Simulation summary

[GGA-PBEsol] Cs2MnF2Cl4 (100) surface (I4/mmm, tetragonal), 13.8 Å thick layer: E_vac − E_VBM = 6.6 eV